Calculated properties

According to BEEF-vdW, hexagonal LuCuGe (P6$_{3}$mc, #186) has a V/N of 18.3 A^3/atom. At the PBEsol level, Pb2GeSn (P-4m2) (remark: without LO-TO splitting) shows an ω$_{max}$(Γ) of 173 cm-1. At the r2SCAN level, cubic Y$_{2}$Si$_{2}$O$_{7}$ (Fd$\bar{3}$m, #227) shows a formation energy of -3.36 eV atom⁻¹. At the SevenNet-0 (machine-learned potential) level, tetragonal CaLa$_{2}$Li$_{3}$ (P4/mmm, #123) shows a compression modulus of 24 GPa. At the PET-MAD-S 1.6 (machine-learned potential) level, InGa3BAs5 (Cm) shows a formation energy of -0.26 eV atom⁻¹. According to PBEsol, tetragonal Cu$_{2}$InCoSe$_{4}$ (I$\bar{4}$2m, #121) has a density of states N(E) averaged over approximately E$_{F}$ ± 0.2 eV of 0.475 states/eV per atom, a spin polarization P close to the Fermi level of 20.93 %, a Hill-averaged shear modulus G$_{H}$ of 20.03 GPa, a Young's modulus (Voigt–Reuss–Hill average) of 54.96 GPa, a C$_{11}$ of 90.07 GPa and a C$_{12}$ of 67.07 GPa. At the r²SCAN-L level, TaNbAsP (Pmm2) shows a formation energy of -0.80 eV atom⁻¹. According to r2SCAN, orthorhombic ordered MgS$_{0.2}$Se$_{0.8}$ (Immm, #71) (at 2 GPa) has a maximum first-shell S–neighbour separation r$_{max}$ of 2.682 Å and a ΔV/V of -2.688 %.